PET-MAD-S 1.6 (machine-learned potential) predicts that Hf₂PbSi₃N₈ (space group C2, monoclinic) has a largest normal-mode wavenumber at the simulation cell's Brillouin-zone center of 941.2 cm^-1.
r2SCAN gives HfSiO4 (space group I41md) a largest normal-mode wavenumber at the simulation cell's Brillouin-zone center of 903.7 cm^-1.
PBEsol+D3(BJ) gives zinc-blende aluminum monophosphide a largest normal-mode wavenumber at the simulation cell's Brillouin-zone center of 448.9 cm^-1.
r2SCAN gives Y₂Sc₂InGa₂N₇ (space group Imm2, orthorhombic) a largest normal-mode wavenumber at the simulation cell's Brillouin-zone center of 665.2 cm^-1.